Calculated properties

compound & symmetry & case & functional & remark & result \\
\hline
Hf5ZrCo4 & P4/mmm & (110) surface, 6.7 Å film & r²SCAN & - & mean distance to the nearest neighbour 2.681 Å; distance between the film's outermost nuclei 4.558 Å; shortest distance between two atoms 2.554 Å \\
Hg$_2$ZnTe$_3$ & P3m1, No. 156 & (11$\bar{2}$0) face, thickness t = 4.5 Å & DFT-LDA & - & ionization potential 5.39 eV \\
K$_3$H$_2$F & I4/mmm, No. 139 & - & HSE & - & calculated widest gap near the Fermi level 5.088 eV; calculated gap between filled and empty levels 5.088 eV \\
Ge5Si4C & Imm2 & - & DFT-LDA & - & density of states within about 0.4 eV of the Fermi level 0.074 states/eV per atom \\
YCo$_2$Ge$_2$ & Cmme, No. 67 & Pd replacing Co (Pd$_{Co}$) (5-fold site), site fraction 1/12 & HSE & - & substitution energy -1.40 eV \\
CsRbIn2O2 & Cm & (010) surface, 7.1 Å film & HSE03+SOC & doubtful: it includes the strain energy of another functional's geometry & surface energy 0.18 J/m² \\
EuPd$_3$ & Pm$\bar{3}$m, No. 221 & (111) face, thickness t = 9.5 Å & HSEsol & doubtful: it includes the strain energy of another functional's geometry & surface energy 1.14 J/m² \\
K$_2$TlCl$_3$ & Immm, No. 71 & (001) face, thickness t = 6.7 Å & GGA-PBEsol & - & electron affinity 1.30 eV \\
Pd$_2$NiAu$_3$Sn$_6$ & C2/m, No. 12 & (110) face, thickness t = 4.0 Å & SOGGA & - & density of states within about 0.2 eV of the Fermi level 0.483 states/eV per atom \\
TiAu2Cu & P4/mmm & (110) surface, 4.2 Å film & r²SCAN & doubtful & largest spin moment on one atom 1.014 μB \\
Ba$_2$CdBi$_2$ & Cmc2$_1$, No. 36 & - & MACE-MPA-0 (machine-learned potential) & - & shear modulus (Hill average) 10.06 GPa; Young's modulus (Hill average) 26.24 GPa; Poisson's ratio (Hill average) 0.305; longitudinal speed of sound in a polycrystal 2.342 km/s; transverse speed of sound in a polycrystal 1.242 km/s; elastic Debye temperature 119.8 K \\
CrAl$_8$ & I4/mmm, No. 139 & (001) face, thickness t = 3.9 Å & r²SCAN & - & largest spin moment on one atom 3.795 μB \\
ordered ZrSe$_{0.75}$Te$_{1.25}$ & Pm, No. 6 & freestanding sheet, layer count 1 & HSE06+D3(BJ) & doubtful & ionization potential 5.05 eV \\
LiBaGaP$_2$ & C2/m, No. 12 & (100) face, thickness t = 5.4 Å & r²SCAN+D3(BJ)-ATM & - & ionization potential 3.74 eV \\
GaAl$_2$B$_2$N$_5$ & Imm2, No. 44 & - & GGA-PBEsol & - & bulk modulus 248 GPa \\
BaRu$_2$AsP & I4mm, No. 107 & neutral As monovacancy (V$_{As}$), 25-atom cell, chemical potentials of the pure elements & r²SCAN & - & formation energy 4.64 eV \\